Zn$_2$Fe(PO$_4$)$_2$ (P$\bar{1}$) by r²SCAN+U → site moments (Fe) 3.54 μB
Sr$_2$MgPuS$_5$ (Cmc2$_1$) by DFT-r2SCAN → site moments (Pu) 4.02 μB
Rb$_2$CuV$_2$O$_4$(PO$_4$)$_2$ (P2$_1$/c) by DFT-r2SCAN → site moments (Cu) 0.70 μB
EuGa2Br8 (C2/m) by r²SCAN+rVV10 → site moments (Eu) 6.89 μB
VCoIrGa (F$\bar{4}$3m) by DFT-r2SCAN → site moments (V) 0.42 μB, site moments (Co) 1.63 μB, site moments (Ir) 0.07 μB
V3Fe4Al (Pmmm) by DFT-r2SCAN → site moments (Al) -0.06 μB
La$_6$PdIn$_2$ (P$\bar{6}$2m) by DFT-r2SCAN → site moments (In) -0.05 μB
NbCoB (Pnma) by DFT-r2SCAN → site moments (Co) 0.33 μB